Rh7Sn3 (C2/m, monoclinic) was studied in r2SCAN meta-GGA, where its formation enthalpy equals -0.3 eV per atom.
NaScP2S6 (P-31c) was studied in HSE06 hybrid DFT, where its formation enthalpy equals -1.0 eV per atom.
La23CoAl72 (P-6m2, hexagonal) (ISPIN = 1) was studied in r2SCAN meta-GGA, where its formation enthalpy equals -0.4 eV per atom.
Within r2SCAN+rVV10, AuCu3-type ScIn3 is found to have a formation enthalpy of -0.4 eV per atom.
Within r2SCAN meta-GGA, TiFeCo4Si2 (P4/mmm, tetragonal) is found to have a formation enthalpy of -0.5 eV per atom.
Within r2SCAN meta-GGA, Fe13Co3 (P4/mmm, tetragonal) is found to have a formation enthalpy of -0.1 eV per atom.
Within r2SCAN meta-GGA, Pr3Cu2Al3 (Cmcm, orthorhombic) is found to have a formation enthalpy of -0.4 eV per atom.
Within r2SCAN meta-GGA, Y3Ni4Ge4 (Immm, orthorhombic) is found to have a formation enthalpy of -0.8 eV per atom.
Y2InAl2 (Cmmm, orthorhombic) was studied in r2SCAN meta-GGA, where its formation enthalpy equals -0.6 eV per atom.
Within rev-vdW-DF2, 1T-HfTe2 (P-3m1) is found to have a formation enthalpy of -0.8 eV per atom.
Within r2SCAN meta-GGA, K2NaFeO3 (Cmme, orthorhombic) is found to have a formation enthalpy of -1.7 eV per atom.
Within r2SCANh, Cu2MgSnTe4 (I-42m, tetragonal) is found to have a formation enthalpy of -0.4 eV per atom.
Within r2SCAN+rVV10, Cu2HgSnTe2Se2 (Fmm2, orthorhombic) is found to have a formation enthalpy of -0.2 eV per atom.
When SrWO4 (I41/a) is measured, the formation enthalpy is -1639.7 kJ/mol, or -2.8324 eV/atom (tetragonal, 298 K). Within r2SCAN+rVV10, scheelite SrWO4 (I41/a) is found to have a formation enthalpy of -2.9 eV per atom.
Within r2SCAN meta-GGA, Ta12Al8C3S (R32, rhombohedral) (ISPIN = 1) is found to have a formation enthalpy of -0.5 eV per atom.
Cu4ZrS4 (I-42m, tetragonal) was studied in r2SCAN meta-GGA, where its formation enthalpy equals -0.7 eV per atom.